Computed values

Cu$_4$ZnCdGe$_2$Te$_8$ (C2) by GGA-PBEsol -> energy relative to the composition-weighted average of Cu$_2$CdGeTe$_4$ and Cu$_2$ZnGeTe$_4$ in their C2 forms 2.186 meV atom⁻¹